Within r²SCAN, ordered AlSb₀.₅As₀.₅ [F4̄3m, #216] is found to have a calculated Eg of 0.95 eV.